Calculated properties

Formula  Symmetry  Method  Theoretical band gap Eg [eV]
Hf₂Zr₃TaCu₂  No. 107  r2SCAN meta-GGA  0.00
Nb₂O₂I₃Br  No. 1  HSE06+D3(BJ)  1.69